Computed values

When CaGa2O4 [Fd-3m] is calculated with r2SCAN, the electron effective mass is 0.32 m_e.